compound & space group & system & theory & result \\
\hline
Ta$_3$TiPt$_2$Al$_6$ & P3m1, No. 156 & - & DFT (PBEsol) & reflectance R at λ = 589 nm 51.09 %; RI at 589 nm 3.641; extinction coefficient at 589 nm 2.870; RI at 193 nm 1.891; extinction coefficient at 193 nm 2.575 \\
Sc$_4$ZrNi$_5$ (1 0 1) & P4/mmm, No. 123 & 12.2 Å thick film & WC & calculated band gap E$_g$ 0.00 eV \\
Hf$_2$PdCu$_2$ & P4/mbm, No. 127 & - & HISS & near-Fermi-level density of states (DOS, window half-width ≈ 0.2 eV) 0.545 states/eV per atom \\
K2Sc2TeSeS2 & Cm & - & MACE-MPA-0 (machine-learned potential) & incompressibility 34 GPa \\
SnGe$_8$Si$_3$ & Pmm2, No. 25 & neutral Si vacancy (site 2 of 3), 24-atom simulation cell & r2SCAN meta-GGA & avg. 1NN radial relaxation around the defect (+ outward, − inward) -0.140 angstrom; largest atomic shift in the host crystal 1.092 angstrom \\
InGaF$_6$ & P-31c, No. 163 & neutral In vacancy, 48-atom simulation cell & r2SCAN meta-GGA & total spin moment m$_s$ of the cell 3 μ_B; maximum local spin moment 0.481 μ_B \\
Rh$_4$Zn$_3$Sb (1 0 0) & I4/mmm, No. 139 & 6.5 Å thick film & r2SCAN+D3(BJ) & γ$_{surf}$ 1.99 J/m2 \\
LaHfNbN$_3$ (1 0 0) & P2$_1$/m, No. 11 & 11.1 Å thick film & HSE03 & near-Fermi-level density of states (DOS, window half-width ≈ 0.2 eV) 0.344 states/eV per atom \\